DFT results

Within r2SCAN+rVV10, Bi$_6$Nb$_5$Se$_{16}$ in Cm is found to have a net magnetic moment μ of 0.00 Bohr magnetons per atom. Within r2SCAN+rVV10, ordered Ge$_{0.25}$Si$_{0.75}$ in P$\bar{4}$m2 is found to have a net magnetic moment μ of 0.00 Bohr magnetons per atom. Within G0W0 from r2SCAN, with spin-orbit coupling where it matters, at 300 K, CaAl$_2$As$_2$ in P6$_3$/mmc (start: r²SCAN, carriers: holes) is found to have a G0W0 hole density-of-states effective mass of 0.36 m_0. Within DFT-r2SCAN, Sc$_2$TiO$_5$ in P2$_1$/c is found to have a calculated E$_g$ (direct) of 4.05 eV. Within DFT-r2SCAN, Co$_3$PtCu$_2$ in P$\bar{3}$m1 is found to have a volume of 11.9 Å³ per atom. GdMgAlO4 in Pnma was studied in DFT-r2SCAN, where its mass density equals 6.24 g/cm3, its energy above the convex hull of competing phases equals 115 meV atom⁻¹ and its cohesive energy (E$_{coh}$) equals 6.25 eV/atom. SrSn2Bi in R-3m was studied in r2SCAN+rVV10, where its net magnetic moment μ equals 0.00 Bohr magnetons per atom. ordered Ba$_{0.5}$Sr$_{1.5}$Hf$_{0.5}$Ti$_{0.5}$O$_4$ in Amm2 was studied in DFT-r2SCAN, where its mass density equals 6.06 g/cm3, its energy above the convex hull of competing phases equals 35 meV atom⁻¹ and its cohesive energy (E$_{coh}$) equals 6.31 eV/atom.